Relaxed structures from a DFT study of interstitial H near the interface of amorphous HfO2 on monolayer WSe2

They can include metastable forms and reference structures, such as a clean host or a free molecule. Learned potentials proposed many of the starting structures, and made any amorphous part.

A periodic cell (H17Hf100O208Se64W32, charge +1), relaxed in HSE06+D3(BJ):
421
Lattice="13.1978 11.4296 0 -13.1978 11.4296 0 0 0 20.1295" pbc="T T T"
Se 8.618 12.134 1.547
Se 6.938 14.987 1.534
Se -4.618 17.855 1.54
Se -2.911 3.547 1.564
Se 0.35 3.548 1.614
Se 3.609 3.523 1.646
Se -4.59 6.434 1.552
Se -1.279 6.405 1.594
Se 1.978 6.41 1.632
Se 5.223 6.395 1.596
Se -9.593 9.315 1.629
Se -6.239 9.3 1.594
Se -2.926 9.282 1.587
Se 0.349 9.265 1.607
Se 3.596 9.3 1.625
Se 6.94 9.296 1.572
Se 10.262 9.287 1.572
Se -11.22 12.121 1.645
Se -4.588 12.12 1.567
Se -1.29 12.119 1.592
Se 1.975 12.112 1.614
Se 11.917 12.137 1.602
Se -7.927 12.151 1.636
Se 5.271 12.155 1.598
Se -6.276 14.97 1.558
Se -2.93 14.968 1.559
Se 0.341 14.976 1.585
Se 3.607 14.965 1.594
Se -1.292 17.844 1.559
Se 1.984 17.857 1.591
Se 5.25 17.856 1.574
Se 0.349 20.71 1.6
W -6.254 5.467 3.176
W -2.948 5.456 3.208
W -7.916 8.344 3.215
W -4.591 8.332 3.218
W -1.302 8.31 3.249
W 5.276 8.339 3.207
W 8.596 8.332 3.196
W -6.235 11.196 3.24
W -2.945 11.182 3.241
W 6.96 11.204 3.208
W 10.248 11.186 3.228
W -4.595 14.036 3.2
W -1.308 14.026 3.24
W 8.607 14.042 3.187
W 5.294 14.064 3.225
W -6.261 16.889 3.19
W -2.951 16.889 3.189
W 0.327 16.891 3.228
W 3.615 16.879 3.223
W -1.308 19.739 3.227
W -1.308 2.602 3.259
W 1.97 2.587 3.297
W 3.608 5.443 3.271
W 0.33 5.454 3.268
W 1.985 8.32 3.275
W -12.864 11.166 3.284
W -9.566 11.184 3.298
W 0.338 11.167 3.27
W 3.635 11.188 3.267
W 1.977 14.019 3.255
W -7.903 14.055 3.269
W 1.984 19.752 3.264
Se -4.611 6.407 4.835
Se 5.299 6.428 4.835
Se 6.946 9.286 4.849
Se 6.978 15.011 4.829
Se -4.606 17.845 4.825
Se 5.292 17.847 4.817
Se 3.625 3.547 4.929
Se -2.978 3.567 4.875
Se 0.316 3.56 4.933
Se -1.332 6.406 4.905
Se 1.965 6.413 4.918
Se -9.547 9.256 4.919
Se -6.248 9.274 4.872
Se -2.955 9.273 4.895
Se 0.332 9.261 4.924
Se 3.659 9.274 4.901
Se 10.233 9.27 4.872
Se -1.312 12.135 4.911
Se 1.987 12.125 4.925
Se 11.871 12.127 4.916
Se -7.867 12.152 4.924
Se -4.588 12.154 4.885
Se 5.33 12.165 4.887
Se 8.599 12.154 4.865
Se -6.208 15.013 4.854
Se -2.966 15.002 4.863
Se 0.325 14.995 4.892
Se 3.628 14.984 4.885
Se -1.329 17.834 4.877
Se 1.969 17.829 4.882
Se 0.322 20.676 4.916
Se -11.222 12.112 4.953
H -7.371 6.633 7.043
H 5.903 6.622 7.042
H 2.862 17.127 7.106
H 2.837 5.47 7.219
H -4.727 7.026 7.301
O -7.727 14.837 7.279
O 5.457 14.855 7.283
H -4.656 18.486 7.346
H -12.794 11.764 7.537
O 3.576 5.954 7.601
H 0.34 11.677 7.557
O 0.091 10.758 7.715
O 0.955 13.509 7.749
O 3.522 17.466 7.718
O 0.165 22.267 7.697
O 0.966 2.046 7.776
O -2.224 2.519 7.789
O -2.203 13.94 7.84
O -7.059 6.298 7.892
O 6.157 6.292 7.911
O 3.209 9.278 7.904
O -4.801 7.709 7.977
O 8.438 7.731 8.025
Hf -7.218 13.136 8.114
Hf 5.984 13.148 8.1
O -10.343 9.383 8.184
O 4.064 12.378 8.235
O -9.154 12.371 8.294
O -0.091 4.99 8.4
O 7.994 12.743 8.438
O 1.099 7.67 8.473
O -5.209 12.773 8.466
O -0.071 16.475 8.514
O 1.052 19.113 8.544
Hf -0.502 3.114 8.601
Hf -0.483 14.597 8.611
Hf 5.006 4.685 8.729
Hf 5.021 16.126 8.747
O -1.275 8.567 8.841
Hf 3.091 7.551 8.88
O -1.248 20.079 8.949
O -2.522 6.323 8.972
O -7.147 11.133 8.965
O 6.049 11.152 8.981
Hf 2.418 13.27 9.034
Hf -10.781 13.3 9.095
O -2.499 17.827 9.069
Hf 3.008 18.957 9.088
Hf 0.682 21.084 9.117
O 3.198 3.762 9.16
Hf 0.554 9.584 9.178
Hf 4.119 10.423 9.22
O 3.241 15.144 9.239
Hf -3.186 8.186 9.29
O -8.167 8.52 9.318
Hf -9.1 10.468 9.305
Hf 9.917 13.42 9.298
O 5.131 8.497 9.375
Hf -3.255 13.452 9.368
Hf -3.17 19.693 9.363
Hf -0.418 6.628 9.47
Hf -6.362 7.486 9.472
Hf 6.87 7.46 9.51
O 2.113 11.283 9.613
O 8.795 15.147 9.6
O -4.411 15.177 9.645
Hf -0.444 18.134 9.573
O 9.884 11.172 9.681
O -7.365 14.315 9.717
O 5.854 14.317 9.717
O -5.055 9.183 9.843
O -3.305 11.248 9.758
O -11.083 11.375 9.813
O 8.137 9.176 9.911
Hf -5.358 11.219 9.888
Hf 7.827 11.201 9.903
O -1.411 1.33 10.161
O 0.865 2.928 10.225
O 3.998 6.055 10.195
O 0.88 14.329 10.218
O -6.754 16.903 10.204
O 6.496 16.911 10.188
O 4.083 17.489 10.201
O -1.855 3.64 10.335
O -1.429 12.777 10.287
O -1.873 15.077 10.325
O 2.397 8.944 10.36
Hf -3.239 5.158 10.562
O 1.483 6.141 10.617
Hf -3.25 16.612 10.629
O 1.64 17.688 10.597
O 2.298 20.445 10.608
O -4.355 7.014 10.719
O -4.372 18.45 10.778
O -0.069 10.662 10.899
O -0.116 22.017 10.938
Hf 2.349 4.359 10.996
O -0.026 8.127 11.032
Hf 7.342 14.714 11.041
Hf -5.897 14.754 11.04
Hf 2.339 15.853 10.968
O -4.835 12.882 11.103
O 8.428 12.85 11.063
O 3.086 13.149 11.095
O -10.017 13.479 11.131
O -2.674 8.99 11.17
O -0.048 19.459 11.209
O -1.573 6.122 11.3
O 4.281 10.682 11.344
Hf 11.194 11.14 11.276
O -2.689 20.402 11.282
O -8.89 10.741 11.376
Hf -1.994 11.095 11.368
O -1.594 17.495 11.42
O -6.777 7.834 11.564
O 6.41 7.811 11.633
O -6.092 10.483 11.699
O 7.096 10.464 11.731
Hf 1.82 11.217 11.694
Hf -0.528 2.666 11.798
Hf -0.556 14.071 11.784
Hf 5.179 6.072 11.883
Hf 1.771 7.754 11.933
Hf -11.479 11.014 11.853
Hf 5.256 17.488 11.887
O -4.333 4.351 12.093
Hf -4.692 8.743 12.062
Hf 8.444 8.741 12.136
O -4.361 15.8 12.145
Hf 1.765 19.182 12.141
O -6.905 13.344 12.332
O 6.349 13.285 12.284
O 0.863 15.658 12.346
O 3.777 16.079 12.33
O 0.917 4.162 12.432
O 3.732 4.696 12.406
O 3.815 7.791 12.443
Hf 4.464 12.638 12.412
Hf -8.802 12.702 12.447
O 6.334 15.835 12.539
O -6.89 15.886 12.531
O 3.858 19.221 12.488
Hf -1.419 7.665 12.574
Hf -7.862 9.347 12.619
Hf 5.264 9.327 12.618
O 11.25 12.706 12.615
O 0.755 1.23 12.691
O -1.907 12.672 12.744
O 0.8 12.707 12.656
Hf -1.468 19.092 12.665
O 1.497 9.592 12.944
O 9.37 10.614 12.946
O -3.798 10.664 12.887
Hf -5.551 11.949 13.132
Hf 7.683 11.909 13.175
O 1.414 20.912 13.171
O -1.463 15.155 13.281
O -1.351 3.693 13.364
O 0.525 7.086 13.409
O -10.241 11.607 13.383
O 2.996 11.619 13.358
O -3.355 8.054 13.475
O -1.221 9.61 13.476
O 0.473 18.436 13.55
O -7.576 11.279 13.618
O 5.605 11.254 13.619
O -3.45 19.503 13.616
O -5.974 8.901 13.698
O 7.096 8.886 13.781
O 8.602 13.646 13.763
O -4.646 13.695 13.789
O -1.195 20.861 13.764
O 3.801 13.911 13.925
Hf 7.912 15.642 13.929
Hf -5.401 15.66 13.933
O -9.506 13.914 14.001
O 5.343 17.747 14.037
O -1.649 6.216 14.098
O 5.165 6.308 14.087
Hf -0.026 16.452 14.054
Hf -2.617 2.37 14.214
Hf 0.122 5.06 14.172
O -5.132 6.204 14.18
Hf -2.676 13.84 14.225
O -1.781 17.635 14.167
O -5.271 17.656 14.194
Hf 1.984 13.065 14.414
Hf 4.416 15.783 14.387
Hf 4.239 4.375 14.45
Hf -11.321 12.977 14.484
O 2.6 5.579 14.632
O -8.304 8.995 14.635
O 2.842 17.005 14.597
O 4.702 8.991 14.653
Hf 0.508 9.704 14.721
Hf -2.843 10.035 14.741
O 0.675 14.553 14.744
Hf 10.327 9.936 14.834
O 0.709 3.153 14.904
O -3.555 4.18 15.078
Hf -3.33 6.492 15.133
O -5.53 11.398 15.136
O 10.47 11.98 15.127
O -7.002 15.307 15.103
O 6.334 15.3 15.095
Hf 0.442 20.806 15.109
Hf 6.552 7.507 15.164
Hf -6.436 7.551 15.153
O 7.648 11.383 15.151
O -2.943 12.105 15.247
O -3.655 15.674 15.154
Hf -3.465 17.926 15.177
Hf 3.65 18.692 15.245
Hf 3.351 7.312 15.257
O 1.365 11.367 15.395
O -11.945 11.247 15.458
Hf 5.588 10.736 15.576
Hf -7.576 10.752 15.576
O 1.741 8.512 15.723
O -1.095 10.423 15.821
O 2.272 20.07 15.781
O -2.879 8.365 15.912
O -1.7 2.554 16.102
O -1.69 14.094 16.101
O -0.08 16.524 16.087
O -2.983 19.692 16.113
O -1.181 21.622 16.132
O -0.096 5.201 16.246
O -7.884 7.049 16.414
O 5.037 7.064 16.425
O 2.285 2.06 16.508
O -5.041 7.028 16.512
O 2.246 13.607 16.45
O 4.297 15.381 16.496
O 4.171 3.994 16.566
O -6.554 9.386 16.638
O -5.283 18.238 16.566
O 0.043 19.271 16.596
O 6.544 9.326 16.671
O 6.048 12.514 16.681
O -7.139 12.61 16.674
O -9.17 11.097 16.832
O 3.961 11.125 16.806
Hf 0.352 14.616 16.796
Hf 0.189 3.218 16.942
O -2.879 5.675 16.932
O 9.546 10.593 16.939
O 8.126 14.235 16.883
O -5.094 14.294 16.925
O -3.471 10.598 17.037
Hf 11.415 11.959 17.049
Hf -4.886 12.178 16.954
Hf 8.211 12.169 17.009
O -2.786 17.159 16.986
O 2.755 6.663 17.083
Hf -1.767 11.989 17.063
Hf -7.072 14.785 17.077
Hf 6.252 14.916 17.114
O 3.075 17.982 17.075
Hf -3.138 3.64 17.232
Hf -3.19 15.117 17.199
O -0.614 7.973 17.311
Hf -11.279 11.565 17.429
Hf 1.967 11.667 17.412
O 0.065 1.141 17.602
O 0.086 12.664 17.578
Hf -0.876 17.759 17.561
Hf -2.461 8.87 17.848
Hf 1.85 19.404 17.754
Hf 1.422 8.01 17.88
O 9.932 13.001 17.92
O -3.207 13.104 17.943
Hf 10.359 8.995 18.011
O 6.658 16.622 17.981
Hf 3.153 3.088 18.116
Hf -0.99 6.02 18.06
O -6.928 16.552 18.104
O -1.353 3.976 18.224
Hf 4.485 6.474 18.242
O 1.342 10.006 18.246
Hf 3.306 14.768 18.167
O 1.438 21.302 18.249
O 1.436 15.36 18.288
O -1.264 15.531 18.266
Hf 4.857 17.862 18.297
O 1.356 3.696 18.436
Hf -4.768 6.567 18.404
Hf -8.147 11.947 18.444
Hf 5.024 12.013 18.428
Hf -5.367 17.822 18.448
O -5.878 11.467 18.531
Hf -6.227 9.419 18.614
O -1.408 10.51 18.607
O 7.267 11.404 18.609
O -4.369 8.642 18.694
Hf 6.787 9.418 18.671
H -0.447 10.376 18.73
O -8.03 14.012 18.686
O 5.315 14.017 18.67
H 1.262 16.942 18.716
O 0.829 17.843 18.742
O 8.619 8.353 18.796
O 11.437 10.613 18.77
O -10.113 12.538 18.818
O 3.103 12.696 18.769
O -1.749 19.041 18.778
O -4.112 4.582 18.912
O -2.556 7.08 18.881
O -4.237 16.084 18.87
O 3.662 19.494 18.941
O 0.67 6.572 19.006
O -6.613 7.461 19.004
O 6.184 7.474 18.982
O 3.379 8.062 18.985
O 3.959 16.358 19.128
H -0.881 21.853 19.117
O 3.46 4.963 19.173
H -9.101 8.911 19.203
H 3.836 8.895 19.228
O 5.053 10.156 19.206
H -1.052 15.289 19.172
H 2.526 5.224 19.286
O -7.996 10.15 19.258
H 8.472 15.489 19.435
H -4.609 15.476 19.52

A periodic cell (H17Hf100O208Se64W32, net moment 1 μB), relaxed in HSE06+D3(BJ):
421
Lattice="13.1978 11.4296 0 -13.1978 11.4296 0 0 0 20.1295" pbc="T T T"
H -3.439 12.714 0.347
Se -4.423 12.154 1.387
Se -4.538 6.414 1.542
Se -6.218 14.96 1.525
Se -2.836 14.978 1.539
Se 6.995 14.956 1.546
Se -4.53 17.849 1.535
Se -2.856 3.521 1.555
Se 0.408 3.523 1.59
Se 3.67 3.497 1.614
Se -1.22 6.382 1.568
Se 2.04 6.397 1.601
Se 5.305 6.394 1.566
Se -2.867 9.245 1.553
Se 0.418 9.249 1.589
Se -9.532 9.291 1.637
Se -6.183 9.29 1.587
Se 3.669 9.29 1.618
Se 7.024 9.278 1.571
Se 10.333 9.264 1.578
Se -11.159 12.09 1.635
Se -7.858 12.111 1.631
Se -1.19 12.11 1.575
Se 2.05 12.095 1.623
Se 5.337 12.127 1.613
Se 8.679 12.105 1.556
Se 11.975 12.106 1.598
Se 3.675 14.934 1.614
Se 0.418 14.962 1.581
Se -1.215 17.826 1.576
Se 2.041 17.833 1.61
Se 5.304 17.823 1.575
Se 0.412 20.683 1.608
W -4.519 14.016 3.139
W -1.244 2.581 3.245
W -6.194 5.443 3.179
W -2.884 5.436 3.193
W 0.392 5.432 3.24
W 3.677 5.425 3.23
W -7.852 8.314 3.216
W -4.531 8.32 3.201
W -1.239 8.289 3.222
W 5.348 8.322 3.2
W 8.667 8.312 3.206
W -2.878 11.168 3.179
W 7.027 11.176 3.222
W 10.313 11.162 3.236
W -7.835 14.032 3.238
W -1.237 14.012 3.227
W 5.358 14.035 3.244
W 8.67 14.018 3.193
W -6.188 16.872 3.165
W -2.882 16.873 3.192
W 0.392 16.862 3.244
W 3.676 16.853 3.238
W -1.241 19.719 3.241
W 2.032 2.567 3.273
W 2.051 8.301 3.259
W -12.802 11.146 3.282
W -6.225 11.142 3.295
W 0.408 11.143 3.266
W -9.509 11.168 3.3
W 3.699 11.164 3.282
W 2.035 13.998 3.267
W 2.047 19.731 3.274
Se -4.541 6.394 4.823
Se 5.363 6.396 4.808
Se -4.524 12.133 4.824
Se -6.135 14.981 4.814
Se -2.915 14.967 4.842
Se 7.047 14.99 4.84
Se -4.546 17.815 4.824
Se 5.355 17.82 4.822
Se 0.383 3.545 4.91
Se 3.691 3.534 4.892
Se -2.907 3.552 4.866
Se -1.265 6.388 4.882
Se 2.033 6.383 4.884
Se -9.48 9.237 4.921
Se -6.19 9.224 4.893
Se 0.39 9.232 4.908
Se 3.721 9.238 4.907
Se 10.3 9.25 4.886
Se -2.89 9.268 4.857
Se 7.011 9.256 4.857
Se -11.165 12.104 4.947
Se -1.267 12.107 4.883
Se 2.042 12.099 4.934
Se 5.394 12.137 4.905
Se 8.667 12.133 4.875
Se 11.937 12.115 4.913
Se -7.83 12.152 4.942
Se 0.38 14.966 4.905
Se 3.685 14.959 4.897
Se -1.266 17.809 4.891
Se 2.03 17.808 4.893
Se 0.389 20.663 4.925
H -7.368 6.644 7.047
H 5.826 6.649 7.045
H 2.835 5.725 7.147
H 2.835 17.156 7.149
H -4.71 7.031 7.317
O -7.745 14.867 7.258
O 5.443 14.862 7.264
H -4.709 18.461 7.318
H 0.369 0.351 7.545
H 0.37 11.78 7.54
O 3.536 6.095 7.692
O 0.141 10.852 7.702
O 3.536 17.524 7.695
O 0.139 22.284 7.708
O 0.946 2.089 7.773
O -2.217 2.501 7.825
O 0.947 13.52 7.771
O -2.214 13.931 7.824
O -7.06 6.3 7.894
O 6.136 6.305 7.891
O -4.798 7.714 7.99
O 8.4 7.715 7.99
Hf -7.241 13.156 8.081
Hf 5.956 13.156 8.089
O -10.382 9.388 8.198
O 2.817 9.386 8.195
O -9.177 12.396 8.281
O 4.02 12.394 8.278
O -5.235 12.774 8.441
O 7.962 12.776 8.446
O -0.106 5.044 8.482
O -0.104 16.475 8.481
Hf -0.509 3.171 8.616
O 1.045 7.669 8.554
Hf -0.507 14.603 8.614
O 1.046 19.098 8.556
Hf 4.991 4.705 8.723
Hf 4.989 16.135 8.728
O -1.262 8.625 8.91
O -7.172 11.144 8.927
O 6.026 11.144 8.931
O -1.261 20.055 8.912
O -2.521 6.384 9.027
O -2.521 17.814 9.026
O 3.166 3.802 9.146
Hf 2.999 7.524 9.11
Hf 0.653 9.645 9.106
Hf -10.804 13.323 9.087
Hf 2.394 13.322 9.086
Hf 3 18.955 9.111
Hf 0.654 21.075 9.108
O 3.164 15.232 9.15
Hf -3.192 8.245 9.309
O -8.188 8.534 9.317
O 5.009 8.532 9.319
Hf -9.122 10.483 9.281
Hf 4.075 10.481 9.281
Hf -3.282 13.442 9.339
Hf 9.916 13.444 9.343
Hf -3.192 19.675 9.31
Hf -6.372 7.476 9.478
Hf 6.826 7.476 9.477
Hf -0.462 6.689 9.559
O -4.43 15.161 9.605
O 8.767 15.162 9.607
Hf -0.462 18.119 9.559
O -3.34 11.208 9.71
O 9.859 11.21 9.711
O -7.384 14.331 9.691
O 5.812 14.33 9.697
O -5.09 9.187 9.844
O 8.109 9.188 9.845
O -11.095 11.401 9.817
O 2.102 11.4 9.814
Hf -5.397 11.218 9.868
Hf 7.802 11.219 9.871
O 0.83 2.911 10.232
O 4.099 6.069 10.199
O 0.829 14.338 10.232
O -6.709 16.898 10.188
O 6.489 16.896 10.192
O 4.102 17.503 10.2
O -1.466 1.331 10.281
O -1.9 3.637 10.321
O -1.472 12.76 10.284
O -1.898 15.068 10.319
Hf -3.279 5.175 10.587
O 1.647 6.227 10.613
O 2.25 9.034 10.623
Hf -3.278 16.604 10.586
O 1.648 17.655 10.615
O 2.25 20.463 10.627
O -4.405 7.027 10.717
O -4.404 18.457 10.716
O -0.16 10.57 10.917
O -0.159 21.999 10.92
Hf 2.35 4.339 11.015
Hf -5.908 14.748 11.021
Hf 7.291 14.749 11.025
Hf 2.347 15.766 11.018
O -4.834 12.869 11.077
O 8.365 12.87 11.08
O -10.018 13.56 11.119
O 3.178 13.556 11.119
O -0.075 8.009 11.195
O -2.713 8.974 11.217
O -0.074 19.438 11.196
O -2.713 20.405 11.218
O -8.892 10.758 11.341
O 4.304 10.758 11.342
Hf -2.054 11.1 11.338
Hf 11.145 11.102 11.338
O -1.638 6.069 11.388
O -1.639 17.499 11.388
O -6.813 7.839 11.569
O 6.385 7.84 11.569
O -6.121 10.486 11.687
O 7.077 10.487 11.688
Hf -0.574 2.622 11.807
Hf -11.529 10.971 11.838
Hf 1.669 10.973 11.836
Hf -0.577 14.05 11.807
Hf 5.227 6.064 11.894
Hf 5.227 17.494 11.896
O -4.366 4.349 12.105
Hf 1.722 7.721 12.127
Hf -4.747 8.741 12.068
Hf 8.451 8.742 12.068
O -4.366 15.777 12.102
Hf 1.723 19.149 12.129
O -6.922 13.321 12.286
O 6.276 13.322 12.289
O 0.863 4.199 12.39
O 3.752 4.695 12.384
Hf -8.823 12.699 12.411
Hf 4.375 12.699 12.412
O 0.86 15.626 12.391
O 3.752 16.125 12.384
O 3.821 7.802 12.464
O -6.882 15.857 12.531
O 6.315 15.856 12.536
O 3.822 19.232 12.466
Hf -7.918 9.36 12.603
Hf 5.28 9.36 12.602
O 0.744 1.223 12.659
Hf -1.496 7.639 12.659
O 11.254 12.648 12.746
O 0.743 12.653 12.658
Hf -1.496 19.07 12.659
O -1.944 12.645 12.751
O -3.827 10.655 12.884
O 9.371 10.655 12.885
Hf -5.569 11.944 13.118
Hf 7.631 11.944 13.121
O 1.355 9.47 13.172
O 1.356 20.897 13.175
O -1.441 3.687 13.329
O -10.266 11.59 13.336
O 2.931 11.59 13.335
O -1.446 15.116 13.328
O -3.455 8.055 13.516
O -3.456 19.485 13.517
O 0.444 7.022 13.565
O -7.605 11.284 13.614
O 5.592 11.284 13.614
O 0.443 18.449 13.565
O -6.052 8.921 13.694
O 7.145 8.923 13.694
O -1.271 9.488 13.696
O -1.27 20.916 13.7
O -4.642 13.676 13.775
O 8.558 13.676 13.776
Hf -5.344 15.654 13.924
Hf 7.854 15.653 13.928
O -9.513 13.895 13.975
O 3.684 13.896 13.974
Hf -0.003 5.014 14.121
O -5.21 6.219 14.112
O -1.771 6.184 14.146
O 5.246 6.307 14.061
Hf -0.007 16.443 14.12
O -5.211 17.649 14.11
O -1.774 17.613 14.146
O 5.248 17.738 14.063
Hf -2.675 2.378 14.258
Hf -2.678 13.808 14.259
Hf 4.307 4.342 14.418
Hf 4.308 15.772 14.418
Hf -11.329 12.96 14.457
Hf 1.868 12.961 14.456
O 2.732 5.574 14.625
O -8.383 8.991 14.632
O 4.813 8.991 14.63
O 2.733 17.005 14.626
O 0.661 3.101 14.84
Hf -2.944 10.01 14.777
Hf 10.255 10.009 14.78
O 0.656 14.529 14.84
O -3.597 4.244 15.142
Hf -6.557 7.536 15.089
Hf 6.638 7.537 15.087
Hf 0.35 9.399 15.085
O -5.521 11.361 15.106
O 7.677 11.366 15.109
O -6.939 15.297 15.084
O 6.258 15.299 15.086
O -3.6 15.674 15.142
Hf 0.351 20.827 15.089
Hf -3.448 6.487 15.17
Hf -3.45 17.917 15.169
Hf 3.515 7.277 15.267
O -2.987 12.063 15.303
O 10.222 12.06 15.296
Hf 3.517 18.707 15.269
O -11.967 11.239 15.448
O 1.23 11.239 15.447
Hf -7.573 10.736 15.561
Hf 5.626 10.738 15.56
O 2.076 8.583 15.777
O 2.08 20.015 15.779
O -3.014 8.34 15.951
O -1.267 10.309 16.036
O -3.01 19.766 15.954
O -1.266 21.734 16.042
O -1.709 2.584 16.11
O -0.06 5.17 16.141
O -1.714 14.012 16.112
O -0.064 16.597 16.14
O -5.238 6.87 16.447
O -7.99 7.096 16.419
O 5.206 7.094 16.416
O -5.239 18.304 16.444
O 2.282 2.076 16.472
O 4.243 3.953 16.523
O 2.28 13.506 16.471
O 4.241 15.383 16.522
O -6.529 9.363 16.607
O 6.667 9.361 16.604
O -7.121 12.56 16.652
O 6.073 12.563 16.652
O -0.266 8.003 16.806
O -9.178 11.081 16.816
O 4.019 11.08 16.815
O -0.258 19.427 16.805
Hf 0.233 3.213 16.902
Hf -4.899 12.195 16.932
Hf 8.298 12.199 16.94
O -5.062 14.273 16.885
O 8.132 14.278 16.884
Hf 0.231 14.641 16.902
O -3.009 5.82 17.096
O 2.97 6.596 17.098
Hf -1.805 11.998 17.14
Hf 11.393 11.999 17.141
Hf -6.994 14.82 17.078
Hf 6.202 14.821 17.08
O -3.016 17.248 17.099
O 2.972 18.026 17.1
O -3.593 10.601 17.172
O 9.602 10.6 17.164
Hf -3.107 3.713 17.275
Hf -3.108 15.145 17.276
Hf -11.251 11.587 17.41
Hf 1.947 11.586 17.408
O 0.079 1.186 17.597
O 0.077 12.614 17.596
Hf 1.691 8.01 17.836
Hf -2.431 8.914 17.816
Hf 1.693 19.439 17.838
Hf -2.436 20.347 17.819
Hf -0.814 6.132 17.885
Hf -0.812 17.564 17.884
O -3.234 13.101 18.01
O 9.962 13.103 17.995
O -6.739 16.571 18.039
O 6.457 16.572 18.043
Hf 3.217 3.116 18.076
Hf 3.215 14.547 18.075
O -1.295 4.104 18.161
Hf 4.743 6.483 18.242
O -1.297 15.534 18.161
Hf 4.744 17.914 18.245
Hf -5.032 6.43 18.324
O 1.385 9.955 18.299
Hf -5.031 17.86 18.32
O 1.386 21.384 18.3
O 1.427 3.771 18.355
Hf -8.111 11.933 18.425
Hf 5.086 11.934 18.424
O 1.424 15.201 18.354
O -5.88 11.479 18.547
O 7.31 11.477 18.545
O -4.336 8.375 18.623
O 8.86 8.376 18.623
Hf -6.128 9.431 18.565
Hf 7.068 9.43 18.56
O -1.463 10.543 18.713
O 11.732 10.543 18.713
O -7.965 14.004 18.659
O 5.229 14.005 18.66
O -10.077 12.565 18.784
O 3.118 12.566 18.782
O -4.199 4.574 18.938
O 0.798 6.622 18.875
O -1.923 7.406 18.915
O -6.731 7.491 18.922
O 6.466 7.491 18.919
O 3.612 8.086 18.949
H -0.519 10.411 18.902
O -4.204 16.002 18.939
O 0.799 18.051 18.877
O -1.924 18.836 18.913
H -0.522 21.841 18.906
O 3.612 19.515 18.955
O 3.639 4.963 19.142
O 3.636 16.394 19.142
H 2.721 5.276 19.236
H -9.089 8.913 19.177
H 4.11 8.914 19.169
O -7.934 10.097 19.175
O 5.261 10.096 19.175
H 2.719 16.707 19.235
H -4.738 15.432 19.5
H 8.48 15.428 19.506
